## the gas-phase reaction SiMe3(OEt) + NH3 → SiMe3(NH2) + EtOH
ωB97M-V//PBE0-D3(BJ) results
remark: not checked against measurements
reaction enthalpy at 298 K: 51.3 kJ/mol
Gibbs energy of reaction at 298 K and 1 bar: 45 kJ/mol
Gibbs energy of reaction at 500 K and 1 bar: 38 kJ/mol
Gibbs energy of reaction at 700 K and 1 bar: 30 kJ/mol

## amorphous Si3N4, surface groups: 4.3 NH2/nm² + 4.3 NH/nm², reaction Mo(CO)6 → Mo(CO)5* + CO at a full inhibitor layer of HCOOH (bound by HCOOH + NH2* → CHO2* + NH3; 4.3 per nm²), less one molecule per cell,, simulation cell cross-section 1.16 nm²
HSE06-D3(BJ)//r2SCAN+rVV10 results
remark: not checked against measurements; its edge-sharing tetrahedra may be unusually reactive; one patch of a glass that a learned potential made; the slab has a lower form
transition-state energy (relative to the separated reactants): 0.63 eV
activation barrier (from the adsorbed state): 1.33 eV
shift of the transition-state energy by the inhibitor (inhibited less uninhibited surface, each at its best site): 0.14 eV
reaction energy (from the separated reactants to the adsorbed products): -0.10 eV
reaction energy (from the separated reactants to the separated products): 0.18 eV

## the reaction cyclo[CH(SiCl)CHCHCHCH]* → (Cp)* + SiCl* on Si-terminated Mo3Si(110)
r2SCAN+rVV10//rev-vdW-DF2 results
remark: not checked against measurements
reaction energy (each species adsorbed separately): 0.12 eV

## Ru(0001) with a quarter monolayer of atomic oxygen adsorbed at hcp hollows in a (2×2) arrangement, I atom (in ITi; bonded to Ti) of reacted TiI4 (split into ITi (on O and Ru) and 3 × I (on Ru)), coverage 0.99 × 10¹⁴ cm⁻²
r2SCAN+rVV10 results
remark: other products may be lower
bond length I-Ti: 2.64 Å
height above the adsorbate-free surface's top heavy atom: 3.5 Å

## the gas-phase dissociative electron attachment e⁻ + 4-ClC6H4NH2 → C6H5ClN (SMILES [NH]c1ccc(Cl)cc1) + H⁻, parent molecule: 4-chloroaniline
B2GP-PLYP-D3(BJ)//ωB97X-D3(BJ) results
remark: not checked against measurements; spin-contaminated
thermochemical threshold energy at 0 K: 3.47 eV

## [Ni(C6H4O2)2(H2O)2]²⁻(aq), octahedral, triplet, ligand bound by 4 phenolic O; ligand, in any protonation state: catecholate
ωB97M-V/SMD//B3LYP-D4 with no outer waters results
HOMO energy: -6.760 eV
LUMO energy (may be a diffuse state): 0.888 eV
continuum solvation energy: -770.4 kJ/mol
dipole moment (about the center of mass): 4.89 D

## Si32C16O48H32 supercell representing OSG (SiCOH) with one CH2 bridge per three oxygen bridges, reaction Si-C + H2O → Si-OH + H-C of one molecule with one Si-C bond, one bond chosen for a low TS, 1.84 Å long, coordination 2 O + 2 C at the attacked Si and 2 H + 2 Si at the leaving C, angles to the bond at that C 105°, 113°, 122°
rev-vdW-DF2 on r2SCAN+rVV10 geometries results
remark: the same calculation in r2SCAN+rVV10 missed its lab check on reaction energies; the glass is a bond-switching model
reaction energy (from the free gas and the empty glass, negative if favourable): -0.48 eV

## InGaZnO4 (amorphous, quench rate = 3 K/ps), In atom (bonded to 6 O; 2.83 Å from the defect) at interstitial H (charge -1; as H on metal; nearest metals Zn at 1.6 Å, Zn at 1.9 Å, In at 2.5 Å, Zn at 2.7 Å and In at 2.8 Å)
LAK on r2SCAN geometries results
remark: such values missed their lab check, which had only other elements; a learned potential made the glass; usually not the lowest form at this charge; includes a lasting rearrangement of the glass
quadrupole coupling C_Q of ¹¹⁵In: 256 MHz

## amorphous oxide of In and Ga in the atomic ratio 2:1, In atom (bonded to 5 O; to 6 O without the defect; 3.65 Å from the defect) at an O vacancy holding one H (charge +1; as H on metal; the missing O was bonded to 2 In and 1 Ga; nearest metals In at 2.0 Å, In at 2.1 Å, Ga at 2.8 Å, In at 3.1 Å and Ga at 3.2 Å)
r²SCAN results
remark: not checked against measurements; a learned potential made the glass; includes a lasting rearrangement of the glass; without the cell's charged background, about 0.2 eV higher per unit of positive charge; with the core hole its sign may differ
initial-state In 1s binding-energy shift (relative to its element's mean in the defect-free film): -0.12 eV
initial-state In 1s binding-energy shift (relative to the same atom without the defect): 0.02 eV

## two-atom system of uncharged Br and Sb in free space, lowest-energy spin-unrestricted solution found
scalar-relativistic r2SCAN results
expectation value of S² (0.3 Å apart): 2.02
expectation value of S² (0.35 Å apart): 2.02
expectation value of S² (0.4 Å apart): 2.00
expectation value of S² (0.45 Å apart): 6.01
expectation value of S² (0.5 Å apart): 6.01
expectation value of S² (0.6 Å apart): 6.01

## LaF3 (0001) surface, reaction La* + F* + SiI4(g) → LaI* + SiFI3(g) at a top La atom (originally bonded to 9 F), 1.33 nm^2 surface supercell
HSE06-D3(BJ)//r2SCAN+rVV10 results
remark: not checked against measurements
reaction energy of the ligand's uptake: -0.80 eV

## amorphous SiO2 surface model (OH coverage = 4.1 nm⁻²), band of the umbrella of CH3 bonded to C (one mode per cell) at the reacting site after the step O-H* + Si(nPr)Cl3 → O-Si(nPr)Cl2* + HCl, supercell cross-section 1.5 nm²
rev-vdW-DF2 results
remark: such values missed their lab check in r2SCAN+rVV10; one small patch, and a learned potential made the glass; the product may have lower forms
harmonic wavenumber: 1362 cm-1

## the gas-phase reaction AlH3(OH2) → AlH3 + H2O
a collision-limit estimate on PBE0-D3(BJ) results
remark: not checked against measurements
log10 of an upper bound on the high-pressure rate constant in s⁻¹ (200 °C): 7.4
log10 of an upper bound on the high-pressure rate constant in s⁻¹ (300 °C): 8.9
log10 of an upper bound on the high-pressure rate constant in s⁻¹ (400 °C): 9.9

## monoclinic ZrO2 (space group P2_1/c), molybdenum replacing zirconium (Mo_Zr), spin magnetic moments of 0 and 1 μB in charge states +2 and +1, respectively
HISS results
remark: such barriers missed their lab check, and real ones can be far lower
classical capture barrier from the configuration-coordinate curves (electron capture at charge +2): 1.66 eV
Marcus capture barrier (electron capture at charge +2): 1.88 eV

## amorphous oxide of In and Zn in the atomic ratio 1:5, O atom (neighbours Zn at 1.93 Å (which has 4 O), Zn at 1.93 Å (4 O), In at 2.01 Å (4 O); 2.78 Å from the defect) at an O vacancy holding one H (charge +1; as H on metal; the missing O was bonded to 3 In; nearest metals In at 2.1 Å, In at 2.2 Å, In at 2.9 Å, In at 3.5 Å and Zn at 3.6 Å)
HSE06 ΔSCF on r2SCAN geometries results
remark: not checked against measurements; a learned potential made the glass; without the cell's charged background, about 0.2 eV higher per unit of positive charge
core-level O 1s binding-energy shift (relative to its element's mean in the defect-free film): -0.09 eV

## gas-phase reaction Co(CO)2(NO)(NMe3) → Co(CO)(NO)(NMe3) + CO
a collision-limit estimate on ωB97M(2)//PBE0-D3(BJ) results
remark: not checked against measurements; the functionals disagree widely
log10 of an upper bound on the high-pressure rate constant in s⁻¹ (200 °C): -2.0
log10 of an upper bound on the high-pressure rate constant in s⁻¹ (300 °C): 1.6
log10 of an upper bound on the high-pressure rate constant in s⁻¹ (400 °C): 4.1

## F⁻-mediated splitting of Ge(SiH3)(OH)2-SiH3 (SiGe model cluster) at its Ge–Si bond under aqueous conditions, 3 additional explicit water molecules, 1 M etchant, associative mechanism
PBE0-D3(BJ)/SMD//B3LYP-D4 results
remark: this method missed its lab check; the change with temperature is unreliable; ωB97M-V's barriers for Ge and SiGe are far above those from measured etch rates
log10 of the Eyring rate per bond in s⁻¹ (80 °C, 1 mol/L of etchant): -6.9

## t-phase ZrO2 (P42/nmc) with 3.12% Ca (cation-site basis) and 1.56% compensating O vacancies (O-site basis), epitaxially strained to the (111) plane of the polar phase at -1% biaxial strain, in its own lowest-energy orientation, single Zr31CaO63 SQS
DFT-LDA results
remark: the same calculation in r2SCAN+rVV10 missed its lab check
energy relative to the polar Pca21 film: -10.7 meV per formula unit

## Cp adsorbed on Al/Co-terminated CoAl(110)
rev-vdW-DF2 results
shortest bond from adsorbate C to surface Al: 2.11 Å
shortest bond from adsorbate C to surface Co: 2.10 Å
longest C-C bond length within the adsorbate: 1.50 Å

## an extra Zn atom in amorphous Ta2O5, charge +2, Fermi level at mid-gap, mean over cells' lowest sites
DD-PBE0 on r2SCAN geometries results
remark: not checked against measurements; a learned potential made the glass
solution energy (against a free Zn atom): -3.27 eV

## 4H-SiC, hydrogen–magnesium complex (H_i–Mg_Si), 4H polytype, charge -1, on the Si site with 4 C at 1.88 to 1.89 Å, atom: C with 3 Si at 1.80 to 1.83 Å and 1 Mg at 2.00 Å, 2.0 Å from the defect
PBEsol ΔSCF on r2SCAN geometries results
remark: such values missed their lab check
core-level C 1s binding-energy shift (relative to the same site in the perfect crystal): -1.51 eV
core-level C 1s binding-energy shift (relative to the mean over C's sites in the perfect crystal): -1.54 eV

## Ta(NMe2)5 adsorbed on W(110), with half a layer of O in threefold hollows (2×1), non-dissociative adsorption, θ = 0.88 nm⁻²
vdW-DF2 results
remark: not checked against measurements
adsorption energy (negative if bound): -0.98 eV

## gaseous Hf(NMe2)2(OH)2⁺, doublet, cation of: bis(dimethylamido)dihydroxohafnium
ωB97X-D3(BJ) results
shortest Hf-N distance (center to ligand): 2.013 Å
longest Hf-N distance (center to ligand): 2.176 Å
Hf-O distance (center to ligand): 1.915 Å
N-Hf-N angle: 91 degrees
smallest N-Hf-O angle: 106 degrees
largest N-Hf-O angle: 111 degrees

## gas-phase ion-pair formation e⁻ + PhOMe → Ph⁻ + OCH3⁺ (rearranged) + e⁻, parent molecule: anisole
r2SCAN-D4//ωB97X-D3(BJ) results
remark: not checked against measurements
thermochemical threshold energy at 0 K: 10.57 eV

## the gas-phase reaction Hf(OMe)3(OiPr) → HfH(OMe)3 + Me2CO
CCSD(T)//PBE0-D3(BJ) results
remark: not checked against measurements
reaction enthalpy at 298 K: 221.4 kJ/mol

## decomposition SiH3* → SiH2* + H* over MnP-structured RhSi (011), Si termination, axes b < a < c
rev-vdW-DF2 results
remark: not checked against measurements
reaction energy (each species adsorbed separately): -0.09 eV

## gas-phase reaction Hf(NMe2)3(OiPr) → Hf(NMe2)3(OH) + propene
ωB97M-V//PBE0-D3(BJ) results
remark: not checked against measurements
activation enthalpy at 298 K (one step): 270.1 kJ/mol
Gibbs energy of activation at 298 K and 1 bar (one step): 269 kJ/mol
Gibbs energy of activation at 500 K and 1 bar (one step): 269 kJ/mol
Gibbs energy of activation at 700 K and 1 bar (one step): 267 kJ/mol

## thermal ALD of Al3Sc on Al/Sc-terminated Al3Sc(111) from Sc(acac)3, then Al(CH3CH(CH2)CH3)3, doses: 10 Pa for 2 s then 100 Pa for 10 s, with 5 s purges, acac: acetylacetonate
a mean-field microkinetic model on RPBE//rev-vdW-DF2 (worse than guessing on published processes) results
remark: this model missed its lab check; the model has no sink for the precursor's carbon, so any that stays limits growth; no growth of Al3Sc; that may be false, as this functional puts deposition too far uphill
net Al growth per cycle (100 °C): 0.00 atoms/nm²
net Sc growth per cycle (100 °C): 0.00 atoms/nm²
net Al growth per cycle (200 °C): 0.00 atoms/nm²
net Sc growth per cycle (200 °C): 0.00 atoms/nm²
net Al growth per cycle (300 °C): 0.00 atoms/nm²
net Sc growth per cycle (300 °C): 0.00 atoms/nm²

## corundum (Al2O3), oxygen–carbon complex (O_i–C_Al), charge -3, C1 symmetry, local vibrational mode: the 3rd highest of 3
PBEsol at r2SCAN's lattice results
remark: its lab check passed, but had no case like this
harmonic wavenumber: 983 cm-1

## formation of Al(Cp)* and N(CH3)2* from Al(N(CH3)2)(Cp)* over the mixed Al/Rh-terminated (110) facet of RhAl
r2SCAN+rVV10//rev-vdW-DF2 results
remark: this method puts whole depositions too far uphill
reaction energy (each species adsorbed separately): -0.18 eV

## substitutional defect Rh_W in an unsupported 2H-WSe2 sheet one monolayer thick
HSE results
remark: a hybrid suits the metal reservoir poorly; a lower bound, as the guest's own compounds aren't counted; not checked against measurements
formation energy when neutral (W-rich, with Rh from fcc Rh): 2.69 eV
formation energy when neutral (Se-rich, with Rh from fcc Rh): 0.74 eV

## overlayer of Br atoms on β-Mo2N(001) (mixed Mo/N termination), cell cross-section 1.08 nm^2
optB88-vdW//rev-vdW-DF2 results
remark: not checked against measurements; lies above a mixture of thinner and denser layers in rev-vdW-DF2
mean formation energy per adsorbate (10.2 per nm², against Br2(g)): -1.76 eV